MgCa3PNI2 (space group No. 6) was studied in r²SCAN+rVV10, where its average electron effective mass equals 0.49 mₑ.

Within r²SCAN, CsMgAuS2 (space group Cmme) is found to have an average electron effective mass of 0.45 mₑ.

Within GGA-PBEsol, ZnAu2Cl4 (space group No. 82) is found to have an average electron effective mass of 0.28 mₑ.

LaNaSe2 (space group No. 166) was studied in DFT-LDA, where its average electron effective mass equals 0.55 mₑ.

Within GGA-PBEsol, Lu4Ba3O9 (space group No. 155) is found to have an average electron effective mass of 0.48 mₑ.

Within GGA-PBEsol, CdAgNaGeO4 (space group No. 82) is found to have an average electron effective mass of 0.29 mₑ.

Within r²SCAN+SOC, CdSrBaBr6 (space group No. 44) is found to have an average electron effective mass of 0.56 mₑ.

Be2Sn2P3Sb (space group C2) was studied in GGA-PBEsol (remark: doubtful: the gap is so narrow that the bands may be inverted), where its average electron effective mass equals 0.31 mₑ.

Within BLYP, HgK2Rb2P2 (space group No. 166) is found to have an average electron effective mass of 0.28 mₑ.

Within GGA-PBEsol, FrCsAgInCl6 (space group F-43m) is found to have an average electron effective mass of 0.26 mₑ.

Within r²SCAN, BiCr2AgCl8 (space group No. 97) (remark: not the ground state) is found to have an average electron effective mass of 1.41 mₑ.

MoW2S3Se3 (space group No. 8) was studied in DFT-LDA (remark: doubtful), where its average electron effective mass equals 0.58 mₑ.

Within rev-vdW-DF2, AuCs2As (space group No. 63) is found to have an average electron effective mass of 0.41 mₑ.

Al5P3AsSb (space group No. 160) was studied in HSE, where its average electron effective mass equals 0.33 mₑ.

Ag2CaSe2 (space group No. 164) was studied in GGA-PBEsol, where its average electron effective mass equals 0.08 mₑ.

PbMgF6 (space group No. 225) was studied in WC, where its average electron effective mass equals 0.61 mₑ.

Within r²SCAN, Ba2SiS4 (space group No. 40) is found to have an average electron effective mass of 0.89 mₑ.

Al2AsSb (space group P-4m2) was studied in DFT-LDA, where its average electron effective mass equals 0.14 mₑ.

Co4S3OCl4 (space group No. 156) was studied in rVV10 (remark: doubtful), where its average electron effective mass equals 1.80 mₑ.

Within r²SCAN+SOC, Tl4Au4Se2TeS (space group Imm2) is found to have an average electron effective mass of 0.37 mₑ.

Rb6OPo2 (space group No. 164) was studied in r²SCAN, where its average electron effective mass equals 0.24 mₑ.

TiAg2MgS4 (space group No. 121) was studied in r²SCAN, where its average electron effective mass equals 1.29 mₑ.

Al2MgSeSTe2 (space group No. 1) was studied in r²SCAN, where its average electron effective mass equals 0.33 mₑ.

Within r²SCAN, HfSnSi2O7 (space group No. 5) is found to have an average electron effective mass of 1.13 mₑ.

IrRbCs2Cl6 (space group No. 225) was studied in r²SCAN, where its average electron effective mass equals 0.82 mₑ.

Bi2BeK2Cs2 (space group No. 166) was studied in GGA-PBEsol, where its average electron effective mass equals 0.22 mₑ.

BeAg2SiTe4 (space group I-42m) was studied in v2-sregTM, where its average electron effective mass equals 0.29 mₑ.

BiSb5WO12 (space group No. 1) was studied in r²SCAN (remark: doubtful), where its average electron effective mass equals 1.19 mₑ.

Within HSE, Be2GeSiP4 (space group No. 82) is found to have an average electron effective mass of 0.33 mₑ.

Al3GaIn4As8 (space group No. 119) was studied in HSE, where its average electron effective mass equals 0.08 mₑ.

Within HSE, Ti3HfSi2C6 (space group No. 156) is found to have an average electron effective mass of 0.78 mₑ.

Within GGA-PBEsol, Al3P2As (space group No. 119) (remark: doubtful) is found to have an average electron effective mass of 0.31 mₑ.